{"formula": "WMoS₄", "sg": "Pmmn", "xc": "rev-vdW-DF2", "energy relative to the P6̄m2 ordering with 0% unlike pairs [meV per atom]": -2.250}
{"formula": "CuPd₂In₂", "sg": "P3̄m1", "xc": "MACE-MPA-0 (machine-learned potential)", "bulk modulus B [GPa]": 85}
{"formula": "Ba₂LuWO₆", "sg": "P4/mmm", "case": "+2% uniaxial strain parallel to [100]", "xc": "r2SCAN meta-GGA", "theoretical energy band gap [eV]": 0.00}
{"formula": "HgZn₄Se₄Te", "sg": "R3m", "xc": "MACE-MPA-0+D3(BJ) (machine-learned potential)", "formation energy per atom [eV/atom]": -0.51}
{"formula": "Ti5Rh3", "sg": "Im-3m", "xc": "WC", "average volume per atom [Å³/atom]": 14.7}
{"formula": "TaPd₆Sb", "sg": "P4/mmm", "xc": "r2SCAN meta-GGA", "bulk modulus B [GPa]": 180}
{"formula": "NiCo₂Ge₂", "sg": "P4/mbm", "case": "P = 5 GPa", "xc": "r2SCAN meta-GGA", "average volume per atom [Å³/atom]": 11.6}
{"formula": "Nb2In", "sg": "I4/mmm", "xc": "HISS", "lowest q = 0 optical phonon frequency ν_opt (minus sign if imaginary) [1/cm]": 158.0}
{"formula": "Ti₂Au₂AlTl", "sg": "P4̄m2", "xc": "PET-OMat-S (machine-learned potential)", "bulk modulus B [GPa]": 103}
{"formula": "KRhAu3C6N6", "sg": "P312", "xc": "HSEsol", "magnetic moment [Bohr magnetons per atom]": 0.05}
{"formula": "C₄H₈N₂O₂Se", "sg": "P1̄", "case": "(010) biaxial strain, ε = -1%", "xc": "r2SCAN+D3(BJ)", "remark": "doubtful: the cell may not be fully relaxed", "reciprocal of the direction-averaged inverse hole effective mass [m0]": 3.426}
{"formula": "CuIn₅", "sg": "P4/mmm", "case": "under biaxial strain of -4.5% in the (100) plane, other dimensions fixed", "xc": "r2SCAN meta-GGA", "average nearest-neighbor distance ⟨d_NN⟩ [Å]": 2.914, "minimum first-shell distance around In [Å]": 2.771, "d_max from In to its first coordination shell [Å]": 3.278}
{"formula": "BaSrAgSb", "sg": "F4̄3m", "xc": "AM05", "remark": "without LO-TO splitting", "ω_max(Γ) [1/cm]": 107}
{"formula": "Zr₂IrCo", "sg": "R3̄m", "xc": "DFT (PBEsol)", "average volume per atom [Å³/atom]": 16.7}
{"formula": "Ca₃ZnO", "sg": "Pm3̄m", "case": "(110) biaxial strain, ε = +1%", "xc": "HSE06 hybrid DFT", "average volume per atom [Å³/atom]": 23.0}
{"formula": "PtNi₂Si", "sg": "I4̄m2", "xc": "DFT-LDA", "electronic DOS in a window of about ±0.2 eV centered on the Fermi energy [states/eV per atom]": 0.656, "average electron speed at the Fermi level [10⁵ m/s]": 3.625}